Simulation summary

Crystal & Case & Method & Remark & Phonon frequency at 50% thermal conductivity accumulation [THz] & Phonon mean free path at 50% cumulative thermal conductivity [nm] \\
\hline
argutite (GeO$_2$) & In replacing Ge, charge -1, no free-carrier scattering, 1e20 defects/cm³, 300 K, relaxation-time approximation & PBEsol (partly with r2SCAN force constants) + T-matrix and Boltzmann transport & the same calculation in r2SCAN missed its lab check on dopants that give free carriers; the defect's scattering is probably a little low & 3.8 & 51 \\